Simulation summary

We ran GFN1-xTB (tight binding) on ZrSnPt$_{3}$Se$_{10}$ (P3m1) (remark: doubtful: it relaxed to a cell whose proportions differ from the given one's by over 8%) and found that its electronic density of states near the Fermi level (within about 0.4 eV) is 0.560 states/eV per atom.
When TiNb$_{2}$AlC$_{2}$ (P6$_{3}$/mmc) (+1.12% shear strain between [1-100] and [0001]) is calculated with r2SCAN, the electronic density of states near the Fermi level (within about 0.4 eV) is 0.289 states/eV per atom, the strain energy per atom is 0.791 meV atom⁻¹ and the shear stress is 1.730 GPa.
When V$_{3}$Cr$_{4}$ (R-3) (at 7.5 GPa) is calculated with MS2, the electronic density of states near the Fermi level (within about 0.4 eV) is 0.843 states/eV per atom.
When Pt$_{2}$Pd$_{8}$MgInGe$_{2}$ (I4/mmm) is calculated with PBEsol, the electronic density of states near the Fermi level (within about 0.4 eV) is 0.642 states/eV per atom.
When Ta$_{4}$RuCo$_{7}$ (P2/m) (+2.4% biaxial strain in the (001) plane) is calculated with GAM, the electronic density of states near the Fermi level (within about 0.4 eV) is 1.418 states/eV per atom, the spin polarization near the Fermi level is -23.68 % and the largest single-site spin moment (m$_{max}$) is 1.439 μB.
When ordered ZnSe$_{0.625}$S$_{0.125}$Te$_{0.25}$ (F222) is calculated with LDA, the electronic density of states near the Fermi level (within about 0.4 eV) is 0.297 states/eV per atom.
We ran r2SCAN on IrRh$_{3}$Al$_{12}$ (Imm2) and found that its electronic density of states near the Fermi level (within about 0.4 eV) is 0.188 states/eV per atom.
We ran r2SCAN on Ti$_{12}$CO$_{3}$N$_{2}$ (Cmm2) (at 5 GPa) and found that its electronic density of states near the Fermi level (within about 0.4 eV) is 0.500 states/eV per atom.
We ran r2SCAN+SOC on Pt2V2Se5Te3 (P3m1) and found that its electronic density of states near the Fermi level (within about 0.4 eV) is 0.522 states/eV per atom, its largest single-site spin moment (m$_{max}$) is 1.773 μB and its largest single-atom μ$_{orb}$ (magnitude) is 0.061 μB.
We ran PBEsol on Nb$_{3}$Mo$_{13}$ (Amm2) (remark: doubtful) and found that its electronic density of states near the Fermi level (within about 0.4 eV) is 0.511 states/eV per atom.
We ran PBEsol on CoPdAu$_{2}$In (P3m1) (-2% uniaxial strain along [0001]) and found that its electronic density of states near the Fermi level (within about 0.4 eV) is 0.939 states/eV per atom, its largest single-site spin moment (m$_{max}$) is 1.878 μB, its strain energy per atom is 4.126 meV atom⁻¹ and its σ (uniaxial, tension positive) is -3.826 GPa.
We ran PBEsol on RbCoF$_{3}$ (P4/mmm) (remark: doubtful: it relaxed to a cell whose proportions differ from the given one's by over 8%) and found that its electronic density of states near the Fermi level (within about 0.4 eV) is 0.697 states/eV per atom and its largest single-site spin moment (m$_{max}$) is 2.532 μB. Measurements on RbCoF3 (phase not stated) find an ordered moment of 3 μB (for Co, 4.2 K).
When Cu6BiSbSe8 (Amm2) (+2.4% biaxial strain in the (001) plane) is calculated with PBEsol (remark: doubtful: the average over energy may be far from the value at the Fermi level itself, and can even change the other way), the electronic density of states near the Fermi level (within about 0.4 eV) is 0.553 states/eV per atom.
We ran N12 on Ir$_{3}$Fe (Cmcm) (+1% biaxial strain in the (001) plane) and found that its electronic density of states near the Fermi level (within about 0.4 eV) is 1.159 states/eV per atom and its largest single-site spin moment (m$_{max}$) is 2.212 μB.
When Ba$_{4}$Zn$_{6}$TlGaSn$_{8}$ (I-42m) is calculated with r2SCAN, the electronic density of states near the Fermi level (within about 0.4 eV) is 0.260 states/eV per atom.
We ran PBEsol on MnFeAu$_{4}$Pd$_{3}$ (P1) and found that its electronic density of states near the Fermi level (within about 0.4 eV) is 0.570 states/eV per atom, its spin polarization near the Fermi level is -43.93 % and its largest single-site spin moment (m$_{max}$) is 3.945 μB.
When ordered Ta$_{0.25}$Nb$_{0.75}$W$_{0.5}$Mo$_{1.5}$ (Immm) (at 12 GPa) is calculated with r2SCAN, the electronic density of states near the Fermi level (within about 0.4 eV) is 0.464 states/eV per atom.
When La$_{2}$Cu$_{2}$O$_{5}$ (Pbam) (-1.6% biaxial strain in the (100) plane) is calculated with r2SCAN, the electronic density of states near the Fermi level (within about 0.4 eV) is 0.241 states/eV per atom, the strain energy per atom is 4.035 meV atom⁻¹ and the half-trace of the in-plane stress tensor (compression negative) is -3.156 GPa.
We ran LDA on Ta$_{2}$NbTe$_{4}$ (Pm) and found that its electronic density of states near the Fermi level (within about 0.4 eV) is 0.459 states/eV per atom.
When Ru6Al4SiGe (C2/m) (+1% uniaxial strain along [100], other dimensions held) is calculated with WC, the electronic density of states near the Fermi level (within about 0.4 eV) is 0.577 states/eV per atom.
When C2HgN2Te2 (Cmce) is calculated with mBEEF, the electronic density of states near the Fermi level (within about 0.4 eV) is 0.354 states/eV per atom.
When NbW$_{3}$Se$_{5}$Te$_{3}$ (P3m1) (+1.5% uniaxial strain along [0001]) is calculated with LDA, the electronic density of states near the Fermi level (within about 0.4 eV) is 0.273 states/eV per atom.
We ran r2SCAN on ZrTaV$_{4}$ (Cm) and found that its electronic density of states near the Fermi level (within about 0.4 eV) is 1.501 states/eV per atom and its total energy with respect to the Pmma-ordered phase is 3.558 meV atom⁻¹.
We ran v2-sregTM on ScSe5 (Cmcm) and found that its electronic density of states near the Fermi level (within about 0.4 eV) is 0.365 states/eV per atom.